Computed values

Within DFT-r2SCAN, NaI3O8 (P-4) is found to have an electrons per atom (filled shells, I 5p) of 2.2, a band centre from the valence band top (filled shells, I 5p) of -4.93 eV, an electrons per atom (filled shells, O 2p) of 4.9 and a band centre from the valence band top (filled shells, O 2p) of -2.16 eV.

Within DFT-r2SCAN, Rh₂CuIn (#123) is found to have an electrons per atom (filled shells, Rh 4d) of 8.5, a band centre from the Fermi level (filled shells, Rh 4d) of -2.06 eV, an electrons per atom (filled shells, Cu 3d) of 9.7, a band centre from the Fermi level (filled shells, Cu 3d) of -2.25 eV, an electrons per atom (filled shells, In 5s) of 1.0 and a band centre from the Fermi level (filled shells, In 5s) of -6.49 eV.

Li₂Mg₂PdCuSn₂ (#115) was studied in DFT-r2SCAN, where its electrons per atom (filled shells, Pd 4d) equals 9.5, its band centre from the Fermi level (filled shells, Pd 4d) equals -3.58 eV, its electrons per atom (filled shells, Cu 3d) equals 9.8, its band centre from the Fermi level (filled shells, Cu 3d) equals -3.50 eV, its electrons per atom (filled shells, Sn 5s) equals 1.5 and its band centre from the Fermi level (filled shells, Sn 5s) equals -8.00 eV.

Ag₂PdBr₈ (#12) was studied in r2SCAN+rVV10, where its electrons per atom (filled shells, Ag 4d) equals 9.8, its band centre from the valence band top (filled shells, Ag 4d) equals -2.74 eV, its electrons per atom (filled shells, Pd 4d) equals 8.5, its band centre from the valence band top (filled shells, Pd 4d) equals -4.01 eV, its electrons per atom (filled shells, Br 4p) equals 5.2 and its band centre from the valence band top (filled shells, Br 4p) equals -2.21 eV.

BaGeN (#12) was studied in DFT-r2SCAN, where its electrons per atom (filled shells, Ba 5p) equals 5.9, its band centre from the Fermi level (filled shells, Ba 5p) equals -13.93 eV, its electrons per atom (filled shells, Ge 4s) equals 1.5, its band centre from the Fermi level (filled shells, Ge 4s) equals -8.44 eV, its electrons per atom (filled shells, Ge 4p) equals 3.0 and its band centre from the Fermi level (filled shells, Ge 4p) equals -2.66 eV.

FeCoRuAl (#216) was studied in DFT-r2SCAN, where its electrons per atom (filled shells, Al 3p) equals 2.4 and its band centre from the Fermi level (filled shells, Al 3p) equals -3.54 eV.

Within DFT-r2SCAN, LaRhPdGa₂ (#129) is found to have an electrons per atom (filled shells, La 5d) of 2.0, a band centre from the Fermi level (filled shells, La 5d) of -2.66 eV, an electrons per atom (filled shells, La 4f) of 0.2, a band centre from the Fermi level (filled shells, La 4f) of -1.88 eV, an electrons per atom (filled shells, Rh 4d) of 8.4 and a band centre from the Fermi level (filled shells, Rh 4d) of -2.61 eV.

Within r2SCAN+rVV10, Ba8As5Br (I-4) is found to have an electrons per atom (filled shells, Ba 5p) of 6.0, a band centre from the valence band top (filled shells, Ba 5p) of -13.22 eV, an electrons per atom (filled shells, As 4s) of 1.8, a band centre from the valence band top (filled shells, As 4s) of -8.76 eV, an electrons per atom (filled shells, As 4p) of 5.0 and a band centre from the valence band top (filled shells, As 4p) of -0.83 eV.

Within DFT-r2SCAN, VCr5Ga2 (P-4m2) is found to have an electrons per atom (filled shells, V 3d) of 3.9, a band centre from the Fermi level (filled shells, V 3d) of -1.93 eV, an electrons per atom (filled shells, Cr 3d) of 5.2, a band centre from the Fermi level (filled shells, Cr 3d) of -1.95 eV, an electrons per atom (filled shells, Ga 4s) of 1.1 and a band centre from the Fermi level (filled shells, Ga 4s) of -7.73 eV.

Within DFT-r2SCAN, UTeF (#187) is found to have an electrons per atom (filled shells, Te 5p) of 4.4, a band centre from the Fermi level (filled shells, Te 5p) of -3.09 eV, an electrons per atom (filled shells, F 2p) of 5.5 and a band centre from the Fermi level (filled shells, F 2p) of -7.29 eV.

C₈H₇ClO₂Ru (#14) was studied in r2SCAN+rVV10, where its electrons per atom (filled shells, Ru 4d) equals 6.8, its band centre from the valence band top (filled shells, Ru 4d) equals -2.52 eV, its electrons per atom (filled shells, H 1s) equals 0.6, its band centre from the valence band top (filled shells, H 1s) equals -5.74 eV, its electrons per atom (filled shells, C 2p) equals 2.7 and its band centre from the valence band top (filled shells, C 2p) equals -5.14 eV.

Within DFT-r2SCAN, LaMnGe₂ (#11) is found to have an electrons per atom (filled shells, Ge 4s) of 1.4, a band centre from the Fermi level (filled shells, Ge 4s) of -8.88 eV, an electrons per atom (filled shells, Ge 4p) of 3.0 and a band centre from the Fermi level (filled shells, Ge 4p) of -2.97 eV.

In2GaSn (P4/mmm) was studied in DFT-r2SCAN, where its electrons per atom (filled shells, Ga 4p) equals 1.7, its band centre from the Fermi level (filled shells, Ga 4p) equals -3.71 eV, its electrons per atom (filled shells, Sn 5s) equals 1.5, its band centre from the Fermi level (filled shells, Sn 5s) equals -6.49 eV, its electrons per atom (filled shells, Sn 5p) equals 2.2 and its band centre from the Fermi level (filled shells, Sn 5p) equals -3.25 eV.

Within DFT-r2SCAN, Cs2PbZr3O8 (R3m) is found to have an electrons per atom (filled shells, Cs 5p) of 5.9, a band centre from the valence band top (filled shells, Cs 5p) of -7.06 eV, an electrons per atom (filled shells, Pb 6s) of 1.7, a band centre from the valence band top (filled shells, Pb 6s) of -5.56 eV, an electrons per atom (filled shells, Pb 6p) of 1.2 and a band centre from the valence band top (filled shells, Pb 6p) of -2.02 eV.

Within DFT-r2SCAN, SmRhO3 (Pnma) is found to have an electrons per atom (filled shells, Sm 5d) of 1.2, a band centre from the valence band top (filled shells, Sm 5d) of -4.49 eV, an electrons per atom (filled shells, Rh 4d) of 7.3, a band centre from the valence band top (filled shells, Rh 4d) of -2.75 eV, an electrons per atom (filled shells, O 2p) of 4.9 and a band centre from the valence band top (filled shells, O 2p) of -4.06 eV.

Within r2SCAN+rVV10, Na₂PbGeCl₆ (#146) is found to have an electrons per atom (filled shells, Pb 6s) of 1.9, a band centre from the valence band top (filled shells, Pb 6s) of -6.31 eV, an electrons per atom (filled shells, Pb 6p) of 1.3, an electrons per atom (filled shells, Ge 4s) of 1.9, a band centre from the valence band top (filled shells, Ge 4s) of -5.53 eV and an electrons per atom (filled shells, Ge 4p) of 1.5.

Sr3AuGe3 (C2/m) was studied in DFT-r2SCAN, where its electrons per atom (filled shells, Au 5d) equals 9.7, its band centre from the Fermi level (filled shells, Au 5d) equals -4.78 eV, its electrons per atom (filled shells, Ge 4s) equals 1.6, its band centre from the Fermi level (filled shells, Ge 4s) equals -8.26 eV, its electrons per atom (filled shells, Ge 4p) equals 3.6 and its band centre from the Fermi level (filled shells, Ge 4p) equals -2.09 eV.

Within DFT-r2SCAN, YNb₃(PO₄)₆ (#146) is found to have an electrons per atom (filled shells, O 2p) of 5.0 and a band centre from the valence band top (filled shells, O 2p) of -2.75 eV.

Y2TeO6 (P212121) was studied in DFT-r2SCAN, where its electrons per atom (filled shells, O 2p) equals 5.0 and its band centre from the valence band top (filled shells, O 2p) equals -1.86 eV.

Ca₄Zn₂N (#141) was studied in DFT-r2SCAN, where its electrons per atom (filled shells, Zn 3d) equals 10, its band centre from the Fermi level (filled shells, Zn 3d) equals -6.99 eV, its electrons per atom (filled shells, N 2p) equals 5.0 and its band centre from the Fermi level (filled shells, N 2p) equals -2.52 eV.

Sc₃Pd₄In₄ (#71) was studied in DFT-r2SCAN, where its electrons per atom (filled shells, In 5p) equals 2.2 and its band centre from the Fermi level (filled shells, In 5p) equals -3.05 eV.

Sr₃Y₂O₆ (#139) was studied in DFT-r2SCAN, where its electrons per atom (filled shells, Y 4d) equals 1.4, its band centre from the valence band top (filled shells, Y 4d) equals -2.01 eV, its electrons per atom (filled shells, O 2p) equals 5.1 and its band centre from the valence band top (filled shells, O 2p) equals -1.42 eV.

Within DFT-r2SCAN, Sc2CoZn3 (R-3m) is found to have an electrons per atom (filled shells, Sc 3d) of 2.1, a band centre from the Fermi level (filled shells, Sc 3d) of -1.60 eV, an electrons per atom (filled shells, Co 3d) of 7.9, a band centre from the Fermi level (filled shells, Co 3d) of -1.96 eV, an electrons per atom (filled shells, Zn 3d) of 9.9 and a band centre from the Fermi level (filled shells, Zn 3d) of -7.39 eV.

Within DFT-r2SCAN, SrLaPd₂In₄ (#38) is found to have an electrons per atom (filled shells, In 5s) of 1.2, a band centre from the Fermi level (filled shells, In 5s) of -5.75 eV, an electrons per atom (filled shells, In 5p) of 2.2 and a band centre from the Fermi level (filled shells, In 5p) of -2.56 eV.